First-principles data

GePb3Si10 (R3m, No. 160) by DFT (LDA) (remark: doubtful: it includes the strain energy of another functional's geometry) → formation energy 0.26 eV per atom
Cd2F6Zn (P-3m1, No. 164) by DFT-r2SCAN (remark: doubtful) → hole mass (harmonic mean over directions) 2.279 m_e
CdHgMg2Te6Zn2 (P2, No. 3), under biaxial strain of +2.4% in the (001) plane by r2SCAN+SOC → calculated smallest direct gap 0.764 eV
AlBa4Ga4Si3 (I-42m, No. 121) by PBEsol+D3(BJ) (remark: doubtful: it includes the strain energy of another functional's geometry) → energy of mixing from BaGaAl and BaGaSi in the P4/nmm structure 5.918 meV/atom
BP (R-3m, No. 166) by TM → calculated band gap 0.74 eV [experimental value: BP (sphalerite): band gap = 2.1 eV (298 K, approximate)]
Ga2Ge3InLa3Y3 (C2, No. 5), (001) biaxial strain, ε∥ = +3%, ε⊥ = 0 by DFT-PBEsol → calculated band gap 0.00 eV
AsN2SiTi4 (P-6m2, No. 187), fixed Ti4AuSiN2 cell by r2SCAN+SOC → calculated band gap 0.00 eV
Ge2LaNbO8 (I-4, No. 82) by PET-MAD-S 1.6+D3(BJ) (machine-learned potential) (remark: without LO-TO splitting) → highest zone-center phonon frequency 785 cm⁻¹
Se2Ti (Pbcn, No. 60), under biaxial strain of -1.6% in the (001) plane by PET-OMAD-S (machine-learned potential) → energy relative to the unstrained cell 4.335 meV/atom, mean in-plane stress, positive in tension -2.151 GPa
Al5Bi2PSb2 (R3m, No. 160), (0001) biaxial strain, ε∥ = +1.6%, ε⊥ = 0 by DFT (LDA) → energy relative to the unstrained cell 5.617 meV/atom, mean in-plane stress, positive in tension 1.970 GPa
Cu2PbSe4Zn (I-42m, No. 121) by PET-MAD-S 1.6 (machine-learned potential) (remark: metallic, and in good metals electrons carry most of the heat; the lattice part leaves out scattering by electrons, so may be too high) → mean lattice thermal conductivity at 300 K 4.446 W/(m K), lattice thermal conductivity across the c axis at 300 K 4.664 W/(m K), lattice thermal conductivity along the c axis at 300 K 4.010 W/(m K), mean lattice thermal conductivity at 300 K with a single isotope of each element 4.475 W/(m K)
PtS2Se2Ti (P3m1, No. 156) by DFT-r2SCAN → calculated band gap 0.22 eV
CsO2PS (Immm, No. 71) by MACE-MPA-0+D3(BJ) (machine-learned potential) (remark: doubtful: the cell and its end members may not have kept one structure) → energy of mixing from CsPS3 and CsPO3 in the Immm structure 83.35 meV/atom
Hf4S9TeZr (P3m1, No. 156) by rVV10 → lowest optical phonon at the zone centre (negative if imaginary) 12.81 cm⁻¹
InNaS2 (P-3m1, No. 164) by AFQMC → cohesive energy 3.526 eV/atom
Ag3Na3Sb2 (R-3m, No. 166) by DFT-PBEsol → elastic constant C44 11.62 GPa, Poisson's ratio (Hill average) 0.298, longitudinal speed of sound in a polycrystal 3.026 km/s, transverse speed of sound in a polycrystal 1.624 km/s, elastic Debye temperature 184.6 K
NaCl-type CdSe, P = 2 GPa by DFT (LDA) (remark: without LO-TO splitting) → highest zone-center phonon frequency 119 cm⁻¹ [experimental value: CdSe (wurtzite, P63mc) at ambient pressure: zone-centre TO phonon = 166.5 cm⁻¹ (single crystal, A1)]
AgCu2I4 (P-42m, No. 111) by DFT-HSE06 (remark: doubtful: the k-mesh, or the interpolation on it, may be too coarse) → density of states within about 0.2 eV of the Fermi level 0.746 states/eV per atom
AgAuPd2Sc2 (Amm2, No. 38) by DFT-PBEsol (remark: without LO-TO splitting) → highest zone-center phonon frequency 244 cm⁻¹
AsC2Hf4S (P-6m2, No. 187) by HSE03 → volume 15.3 Å³ per atom
InAl3N3As (R3m), +0.75% biaxial strain in the (0001) plane by DFT-r2SCAN → volume 14.4 Å³ per atom
C3Ge4Si2Sn3 (Cm, No. 8) by HSE03 → calculated band gap 0.00 eV
Ta2NbRu6Pt3 (C2/m) by AM05 → density of states within about 0.4 eV of the Fermi level 0.754 states/eV per atom
In2N4ZnZr (I-4, No. 82) by PBEsol0 → lowest optical phonon at the zone centre (negative if imaginary) 137.9 cm⁻¹
MgCuAl (Cmcm) by EAM (force field) → shear modulus (Hill average) 19.73 GPa, Young's modulus (Hill average) 54.32 GPa, Poisson's ratio (Hill average) 0.377, longitudinal speed of sound in a polycrystal 5.227 km/s, transverse speed of sound in a polycrystal 2.325 km/s, elastic Debye temperature 301.3 K
MgN2Ta (P4/mmm, No. 123) by LDA (VWN) → calculated band gap 0.00 eV
CuN2P (I-42d, No. 122) by DSH → calculated smallest direct gap 4.545 eV
Al3AsSb2 (P3m1, No. 156) by r2SCAN+SOC → mean electron effective mass 0.13 electron masses
Zn4SSe3 (I-42m), +1% uniaxial strain along [001] by DFT-r2SCAN → energy relative to the unstrained cell 0.368 meV/atom, uniaxial stress, positive in tension 0.544 GPa
NbS2 (R-3m), at 1 GPa by DFT (LDA) → density of states within about 0.2 eV of the Fermi level 0.620 states/eV per atom, mean Fermi velocity 4.304 10⁵ m/s
MgSiV (P4/nmm, No. 129), P = 4 GPa by DFT-PBEsol → density of states within about 0.2 eV of the Fermi level 0.504 states/eV per atom
O4SnZn2 (Imma, No. 74) by r2SCANh → calculated band gap 1.44 eV